At the GLLB-SC level, anatase (titanium dioxide) shows a hole mass (harmonic mean over directions) of 1.794 m_e. As measured, it has a hole mass of 0.8 m_e (anatase, 298 K).
According to PBEsol, In2Ge2O7 in Fd-3m (+0.75% biaxial strain in the (111) plane) (remark: doubtful) has a hole mass (harmonic mean over directions) of 1.827 m_e.
At the rev-vdW-DF2 level, MgSn3O4 in I4mm (+3.6% shear strain between [110] and [001]) shows a hole mass (harmonic mean over directions) of 0.921 m_e, an energy relative to the unstrained cell of 1.079 meV/atom and a shear stress of 0.536 GPa.
According to PBEsol, tetragonal CaTiO3 in I4/mcm (+0.75% uniaxial strain along [110]) (remark: doubtful) has a hole mass (harmonic mean over directions) of 1.992 m_e.